First-principles data

Formula	Functional	Remark	Result
Pb(001) on Al2O3(01−12) (corundum structure)	r²SCAN+rVV10 with HSE06 band edges	-	electron barrier 3.99 eV
Pnma YScO3(001) on Im-3m Ta(110)	r²SCAN+rVV10	an idealized interface; this method failed its lab check	inverse interface capacitance with frozen ions -1.0 m²/F; added equivalent oxide thickness with frozen ions -0.3 Å
ReO3/AlGaN2 (10-10) Schottky junction	r²SCAN	-	interface energy -1.44 J/m²
amorphous SiO2/largely crystalline HfO2 with a mixed oxide layer of 75% Mg and 25% Sc	r²SCAN with HSE06's opening	a learned potential made the glass	theoretical slab gap 4.913 eV
SrWO4 (112) [I4_1/a] grown on Ba2ZrS4 (110) [I4/mmm]	r²SCAN+rVV10	-	work of separation 0.68 J/m²; shortest distance across 2.55 Å; interface dipole 0.21 eV
Mg0.1875Zn0.8125O/Mg0.125Cd0.125Zn0.75O heterostructure on ZnO(10−10)	HSE06 + SOC	-	electron barrier from the first layer into the second -0.348 eV; theoretical first layer's gap 2.844 eV; theoretical second layer's gap 2.423 eV
SrHfO3 (001) [Pnma] grown on FeCo (110) [Pm-3m]	r²SCAN+rVV10	this method missed its lab check	static permittivity of the film along the normal 26.3
Bi (0001) on top of La2SiO5 (100)	r²SCAN+rVV10	this method failed a lab check: a work of adhesion's change between two substrates	work of separation 0.43 J/m²; work of adhesion (at most twice the metal's surface energy) 0.43 J/m²; contact angle 68 degrees
WSTe on MoSSe	r²SCAN+rVV10	-	binding energy 18.34 meV/Å²; spacing 3.754 Å; interface dipole -0.116 eV
Ba3Cd on an a-ZrO2 substrate	r²SCAN	a learned potential made the glass; this method failed a lab check: effective work function on HfO₂	effective work function 3.533 eV
film of a-B0.8Ta0.2O1.7 on Ga2AsP	r²SCAN with hybrid band edges	a learned potential made the glass; this method failed its lab check	electron barrier 1.76 eV; hole barrier 3.953 eV
BaTiSi3O9 (0001) [P-6c2] grown on CdGeAs2 (101) [I-42d]	r²SCAN+rVV10	-	shortest distance across 2.21 Å
Pt (001) on top of β-gallia-structured Ga2O3 (010)	r²SCAN+rVV10	this method failed a lab check: a work of adhesion's change between two substrates	work of separation 1.86 J/m²; work of adhesion (at most twice the metal's surface energy) 1.86 J/m²; contact angle 105 degrees
CaAgP (10-10) [P-62m]/CaTiSiO5 (100) [P2_1/c] heterostructure	r²SCAN+rVV10 with HSE06 band edges	-	valence offset (film less substrate) 4.31 eV; conduction offset (film less substrate) -0.29 eV
Au (100) [Fm-3m] grown on Cu3Sn (001) [Pmmn]	r²SCAN+rVV10	-	work of separation 2.20 J/m²; shortest distance across 2.54 Å; contact potential 0.59 eV
TiRu/β-Ga2O3 (010) Schottky junction	r²SCAN	-	interface energy -0.92 J/m²